DFT-r2SCAN gives H5Mg2Rh (space group P4/nmm) a minimum Rh–H interatomic distance of 1.64 angstrom and a minimum Mg–H interatomic distance of 2.25 angstrom.

r2SCAN+rVV10 gives C10H22Br2N4O2 (space group P-1) a minimum H–N interatomic distance of 1.02 angstrom, a minimum C–H interatomic distance of 1.09 angstrom, a minimum C–O interatomic distance of 1.24 angstrom and a minimum H–Br interatomic distance of 2.19 angstrom.

DFT-r2SCAN predicts that AlMnNiRh (space group F-43m) has a minimum Mn–Rh interatomic distance of 2.56 angstrom and a minimum Ni–Al interatomic distance of 2.56 angstrom.

r2SCAN+rVV10 gives Ba3Cd2Cu2Sb4 (space group P-3m1) a minimum Cu–Sb interatomic distance of 2.70 angstrom, a minimum Cd–Sb interatomic distance of 2.85 angstrom and a minimum Ba–Sb interatomic distance of 3.46 angstrom.

DFT-r2SCAN gives As3Li2OTh2 (space group P4/nmm) a minimum Th–O interatomic distance of 2.41 angstrom, a minimum Li–As interatomic distance of 2.59 angstrom, a dNN(As–As) of 2.84 angstrom and a minimum Th–As interatomic distance of 3.03 angstrom.

DFT-r2SCAN gives FeV3Zr2 (space group R-3m) a minimum V–Fe interatomic distance of 2.52 angstrom and a minimum Zr–V interatomic distance of 2.93 angstrom.

DFT-r2SCAN gives Ca3Ga (space group P2_1/m) a minimum Ca–Ga interatomic distance of 3.05 angstrom.

r2SCAN+rVV10 gives C16H13ClINO (space group P-1) a minimum C–H interatomic distance of 1.08 angstrom, a minimum C–O interatomic distance of 1.23 angstrom, a dNN(C–C) of 1.35 angstrom, a minimum C–N interatomic distance of 1.37 angstrom, a minimum C–Cl interatomic distance of 1.73 angstrom and a minimum C–I interatomic distance of 2.09 angstrom.

r2SCAN+rVV10 gives C28H26N4NiO10 (space group P-1) a minimum H–O interatomic distance of 0.97 angstrom, a minimum N–H interatomic distance of 1.01 angstrom, a minimum H–C interatomic distance of 1.08 angstrom, a minimum C–O interatomic distance of 1.21 angstrom, a minimum N–C interatomic distance of 1.33 angstrom and a dNN(C–C) of 1.38 angstrom.

DFT-r2SCAN gives Ba4O12PtRe2 (space group C2/m) a minimum Re–O interatomic distance of 1.82 angstrom, a minimum Pt–O interatomic distance of 2.02 angstrom and a minimum Ba–O interatomic distance of 2.62 angstrom.

DFT-r2SCAN gives Ca2ScAu2 (space group P4/mbm) a minimum Sc–Au interatomic distance of 2.90 angstrom and a minimum Ca–Au interatomic distance of 3.03 angstrom.

DFT-r2SCAN predicts that C3In3Nb2Y4 (space group C2/c) has a minimum Nb–C interatomic distance of 2.14 angstrom, a minimum Y–C interatomic distance of 2.48 angstrom and a dNN(In–In) of 2.94 angstrom.

DFT-r2SCAN predicts that Ti2Ta4Ga3C3 (space group C2/c) has a minimum Ti–C interatomic distance of 2.14 angstrom, a minimum Ta–C interatomic distance of 2.15 angstrom and a minimum Ti–Ga interatomic distance of 2.78 angstrom.

r2SCAN+rVV10 predicts that C6H14F4HfN2O2 (space group C2/c) has a minimum H–C interatomic distance of 1.09 angstrom, a minimum C–O interatomic distance of 1.26 angstrom, a minimum N–C interatomic distance of 1.31 angstrom and a minimum Hf–F interatomic distance of 1.96 angstrom.

r2SCAN+rVV10 predicts that LaPdScTe3 (space group P2_1/m) has a minimum Pd–Te interatomic distance of 2.68 angstrom, a minimum Sc–Te interatomic distance of 2.82 angstrom and a minimum La–Te interatomic distance of 3.19 angstrom.

DFT-r2SCAN predicts that Cu7PSe6 (space group Pna21) has a minimum P–Se interatomic distance of 2.21 angstrom and a minimum Cu–Se interatomic distance of 2.32 angstrom.